Simulation summary

When rutile-phase TiO2 containing 2 Sc in place of Ti and 1 vacant O site per 8 formula units (lowest-energy configuration found, (110) film under -2% biaxial strain, space group Imm2, ideal rutile axes with a ≤ b) is calculated with DFT (LDA) (remark: the same calculation in PBEsol on the r2SCAN+rVV10 structure missed its lab check; for one orientation of the dopants), the high-frequency dielectric constant along a is 5.65, the relative permittivity at optical frequencies for E ∥ b is 5.65 and the high-frequency dielectric constant along c is 6.33.